r²SCAN+rVV10 gives wurtzite ZnO with Li on 16.7% of the cation sites and Y on 16.7% of the cation sites (stress-free, one quasi-random Zn32Li8Y8O48 cell) a mean Bader net atomic charge on zinc of 1.27 e, a mean Bader net atomic charge on lithium of 0.89 e, a mean Bader net atomic charge on yttrium of 2.16 e and a mean Bader net atomic charge on oxygen of -1.35 e.

r²SCAN+rVV10 predicts that wurtzite ZnO with Mg on 16.7% of the cation sites ((0001) film at +1% biaxial strain, one quasi-random Zn40Mg8O48 cell) has a mean Bader net atomic charge on zinc of 1.28 e, a mean Bader net atomic charge on magnesium of 1.74 e and a mean Bader net atomic charge on oxygen of -1.36 e.

r²SCAN+rVV10 gives magnesium-doped wurtzite ZnO (50% of cation sites) (stress-free, one quasi-random Zn24Mg24O48 cell) a mean Bader net atomic charge on zinc of 1.27 e, a mean Bader net atomic charge on magnesium of 1.73 e and a mean Bader net atomic charge on oxygen of -1.50 e.

r²SCAN+rVV10 predicts that zinc blende ZnO (stress-free) has a mean Bader net atomic charge on zinc of 1.28 e and a mean Bader net atomic charge on oxygen of -1.28 e.

r²SCAN+rVV10 predicts that ZnO:Mg (33.3 cat%), layered hexagonal structure with the layers fixed flat (clamped to the wurtzite phase's (0001) plane at 0% biaxial strain, one quasi-random Zn32Mg16O48 cell) has a mean Bader net atomic charge on zinc of 1.29 e, a mean Bader net atomic charge on magnesium of 1.74 e and a mean Bader net atomic charge on oxygen of -1.44 e.

r²SCAN+rVV10 gives wurtzite ZnO with Li on 16.7% of the cation sites and B on 16.7% of the cation sites (stress-free, one quasi-random Zn32Li8B8O48 cell) a mean Bader net atomic charge on zinc of 1.30 e, a mean Bader net atomic charge on lithium of 0.89 e, a mean Bader net atomic charge on boron of 2.42 e and a mean Bader net atomic charge on oxygen of -1.42 e.

r²SCAN+rVV10 gives Na/Sc co-substituted ZnO in the layered hexagonal phase, kept flat, with cation-site fractions of 4.17% and 4.17%, respectively (stress-free, one quasi-random Zn44Na2Sc2O48 cell) a mean Bader net atomic charge on zinc of 1.31 e, a mean Bader net atomic charge on sodium of 0.85 e, a mean Bader net atomic charge on scandium of 2.05 e and a mean Bader net atomic charge on oxygen of -1.32 e.

r²SCAN+rVV10 predicts that antipolar orthorhombic (Pbca) Hf0.5Zr0.5O2 doped with 3.12 cat.% Zn, charge-compensated by oxygen vacancies on 1.56% of the O sites (stress-free, one quasi-random Zr16Hf15ZnO63 cell) has a mean Bader net atomic charge on zinc of 1.38 e, a mean Bader net atomic charge on hafnium of 2.73 e, a mean Bader net atomic charge on zirconium of 2.69 e and a mean Bader net atomic charge on oxygen of -1.35 e.

r²SCAN+rVV10 gives rock salt ZnO with Mg on 4.17% of the cation sites (stress-free, one quasi-random Zn46Mg2O48 cell) a mean Bader net atomic charge on zinc of 1.34 e, a mean Bader net atomic charge on magnesium of 1.75 e and a mean Bader net atomic charge on oxygen of -1.35 e.

r²SCAN+rVV10 predicts that Li/Ga co-substituted ZnO in the layered hexagonal phase, kept flat, with cation-site fractions of 4.17% and 4.17%, respectively (stress-free, one quasi-random Zn44Li2Ga2O48 cell) has a mean Bader net atomic charge on zinc of 1.31 e, a mean Bader net atomic charge on lithium of 0.90 e, a mean Bader net atomic charge on gallium of 1.94 e and a mean Bader net atomic charge on oxygen of -1.32 e.

r²SCAN+rVV10 predicts that layered hexagonal (held flat) ZnO with Cd on 4.17% of the cation sites (stress-free, one quasi-random Zn46Cd2O48 cell) has a mean Bader net atomic charge on zinc of 1.31 e, a mean Bader net atomic charge on cadmium of 1.24 e and a mean Bader net atomic charge on oxygen of -1.31 e.

r²SCAN+rVV10 predicts that zinc blende ZnO doped with 41.7% Mg on the cation sites (stress-free, one quasi-random Zn28Mg20O48 cell) has a mean Bader net atomic charge on zinc of 1.26 e, a mean Bader net atomic charge on magnesium of 1.73 e and a mean Bader net atomic charge on oxygen of -1.46 e.

r²SCAN+rVV10 gives ZB Zn0.67Mg0.33O:Na (Na on 4.17% of cation sites, compensating V_O on 2.08% of O sites) (stress-free, one quasi-random Zn30Mg16Na2O47 cell) a mean Bader net atomic charge on zinc of 1.25 e, a mean Bader net atomic charge on magnesium of 1.73 e, a mean Bader net atomic charge on sodium of 0.85 e and a mean Bader net atomic charge on oxygen of -1.43 e.

r²SCAN+rVV10 predicts that zinc-doped tetragonal Hf0.5Zr0.5O2 (space group P42/nmc) with Zn on 3.12% of its cation sites and compensating vacancies on 1.56% of its O sites (clamped to the polar phase's (001) plane at -2% biaxial strain, in its own lowest orientation, one quasi-random Zr16Hf15ZnO63 cell) has a mean Bader net atomic charge on zinc of 1.36 e, a mean Bader net atomic charge on hafnium of 2.73 e, a mean Bader net atomic charge on zirconium of 2.69 e and a mean Bader net atomic charge on oxygen of -1.36 e.

r²SCAN+rVV10 predicts that wurtzite ZnO with Na on 4.17% of the cation sites and Y on 4.17% of the cation sites (stress-free, one quasi-random Zn44Na2Y2O48 cell) has a mean Bader net atomic charge on zinc of 1.28 e, a mean Bader net atomic charge on sodium of 0.86 e, a mean Bader net atomic charge on yttrium of 2.16 e and a mean Bader net atomic charge on oxygen of -1.30 e.

r²SCAN+rVV10 gives calcium-doped wurtzite ZnO (8.33% of cation sites) ((0001) film at -2% biaxial strain, one quasi-random Zn44Ca4O48 cell) a mean Bader net atomic charge on zinc of 1.28 e, a mean Bader net atomic charge on calcium of 1.53 e and a mean Bader net atomic charge on oxygen of -1.30 e.

r²SCAN+rVV10 gives beryllium-doped wurtzite ZnO (8.33% of cation sites) ((0001) film at -3% biaxial strain, one quasi-random Zn44Be4O48 cell) a mean Bader net atomic charge on zinc of 1.29 e, a mean Bader net atomic charge on beryllium of 1.76 e and a mean Bader net atomic charge on oxygen of -1.33 e.

r²SCAN+rVV10 gives rock salt ZnO with Be on 16.7% of the cation sites (stress-free, one quasi-random Zn40Be8O48 cell) a mean Bader net atomic charge on zinc of 1.33 e, a mean Bader net atomic charge on beryllium of 1.76 e and a mean Bader net atomic charge on oxygen of -1.40 e.

r²SCAN+rVV10 predicts that wurtzite ZnO co-doped with Li (25% of cation sites) and In (25% of cation sites) (stress-free, one quasi-random Zn24Li12In12O48 cell) has a mean Bader net atomic charge on zinc of 1.27 e, a mean Bader net atomic charge on lithium of 0.89 e, a mean Bader net atomic charge on indium of 1.85 e and a mean Bader net atomic charge on oxygen of -1.32 e.

r²SCAN+rVV10 predicts that layered hexagonal (held flat) ZnO with Sr on 33.3% of the cation sites (stress-free, one quasi-random Zn32Sr16O48 cell) has a mean Bader net atomic charge on zinc of 1.25 e, a mean Bader net atomic charge on strontium of 1.54 e and a mean Bader net atomic charge on oxygen of -1.35 e.

r²SCAN+rVV10 predicts that rock salt Zn0.67Mg0.33O with Y on 8.33% of the cation sites and compensating vacancies on 4.17% of the cation sites (stress-free, one quasi-random Zn26Mg16Y4O48 cell) has a mean Bader net atomic charge on zinc of 1.31 e, a mean Bader net atomic charge on magnesium of 1.75 e, a mean Bader net atomic charge on yttrium of 2.16 e and a mean Bader net atomic charge on oxygen of -1.47 e.

r²SCAN+rVV10 gives wurtzite ZnO co-doped with Li (16.7% of cation sites) and Sc (16.7% of cation sites) (stress-free, one quasi-random Zn32Li8Sc8O48 cell) a mean Bader net atomic charge on zinc of 1.28 e, a mean Bader net atomic charge on lithium of 0.89 e, a mean Bader net atomic charge on scandium of 2.03 e and a mean Bader net atomic charge on oxygen of -1.34 e.

r²SCAN+rVV10 predicts that calcium-doped wurtzite ZnO (4.17% of cation sites) (stress-free, one quasi-random Zn46Ca2O48 cell) has a mean Bader net atomic charge on zinc of 1.29 e, a mean Bader net atomic charge on calcium of 1.53 e and a mean Bader net atomic charge on oxygen of -1.30 e.

r²SCAN+rVV10 predicts that Li/Ga co-substituted ZnO in the layered hexagonal phase, kept flat, with cation-site fractions of 8.33% and 8.33%, respectively (stress-free, one quasi-random Zn40Li4Ga4O48 cell) has a mean Bader net atomic charge on zinc of 1.31 e, a mean Bader net atomic charge on lithium of 0.90 e, a mean Bader net atomic charge on gallium of 1.95 e and a mean Bader net atomic charge on oxygen of -1.33 e.

r²SCAN+rVV10 predicts that ZnO:Be (8.33 cat%), layered hexagonal structure with the layers fixed flat (stress-free, one quasi-random Zn44Be4O48 cell) has a mean Bader net atomic charge on zinc of 1.31 e, a mean Bader net atomic charge on beryllium of 1.77 e and a mean Bader net atomic charge on oxygen of -1.35 e.

r²SCAN+rVV10 gives zinc blende ZnO doped with 25% Sr on the cation sites (stress-free, one quasi-random Zn36Sr12O48 cell) a mean Bader net atomic charge on zinc of 1.25 e, a mean Bader net atomic charge on strontium of 1.54 e and a mean Bader net atomic charge on oxygen of -1.32 e.

r²SCAN+rVV10 predicts that monoclinic (P21/c) HfO2 with Zn on 9.38% of the cation sites and compensating vacancies on 4.69% of the O sites (stress-free, one quasi-random Hf29Zn3O61 cell) has a mean Bader net atomic charge on zinc of 1.38 e, a mean Bader net atomic charge on hafnium of 2.71 e and a mean Bader net atomic charge on oxygen of -1.36 e.

r²SCAN+rVV10 gives wurtzite ZnO co-doped with Na (8.33% of cation sites) and In (8.33% of cation sites) (stress-free, one quasi-random Zn40Na4In4O48 cell) a mean Bader net atomic charge on zinc of 1.28 e, a mean Bader net atomic charge on sodium of 0.86 e, a mean Bader net atomic charge on indium of 1.84 e and a mean Bader net atomic charge on oxygen of -1.29 e.

r²SCAN+rVV10 gives B1-phase ZnO with Mg occupying 33.3% of cation sites (stress-free, one quasi-random Zn32Mg16O48 cell) a mean Bader net atomic charge on zinc of 1.33 e, a mean Bader net atomic charge on magnesium of 1.75 e and a mean Bader net atomic charge on oxygen of -1.47 e.

r²SCAN+rVV10 predicts that cadmium-doped wurtzite ZnO (25% of cation sites) (stress-free, one quasi-random Zn36Cd12O48 cell) has a mean Bader net atomic charge on zinc of 1.29 e, a mean Bader net atomic charge on cadmium of 1.21 e and a mean Bader net atomic charge on oxygen of -1.27 e.

r²SCAN+rVV10 predicts that the wurtzite polymorph of Zn0.67Mg0.33O with Se substituting for 8.33 of every 100 anions (stress-free, one quasi-random Zn32Mg16O44Se4 cell) has a mean Bader net atomic charge on zinc of 1.22 e, a mean Bader net atomic charge on magnesium of 1.74 e, a mean Bader net atomic charge on selenium of -0.91 e and a mean Bader net atomic charge on oxygen of -1.44 e.

r²SCAN+rVV10 predicts that magnesium-doped wurtzite ZnO (25% of cation sites) (stress-free, one quasi-random Zn36Mg12O48 cell) has a mean Bader net atomic charge on zinc of 1.28 e, a mean Bader net atomic charge on magnesium of 1.74 e and a mean Bader net atomic charge on oxygen of -1.39 e.